First-principles data

We ran rev-vdW-DF2 on CH3CHI adsorbed on the Ru(0001) surface precovered with 11.8 × 10^14 F atoms/cm² (lateral cell area: 1.02 nm²) and found that its shortest C-Ru distance (adsorbate C, surface Ru) is 2.15 Å, its shortest I-Ru distance (adsorbate I, surface Ru) is 2.76 Å, its adsorbate C–H bond length is 1.10 Å, its intramolecular C–C bond length of the adsorbed species is 1.51 Å and its adsorbate C–I bond length is 2.21 Å.